Task: estimate the r2SCAN result for GeNbO12P3 (R3c, #161).
Answer: P–O nearest-neighbor distance 1.51 Å, Ge–O nearest-neighbor distance 1.85 Å and Nb–O nearest-neighbor distance 1.94 Å

Task: estimate the r2SCAN result for UO3 (Pm-3m).
Answer: U–O nearest-neighbor distance 2.07 Å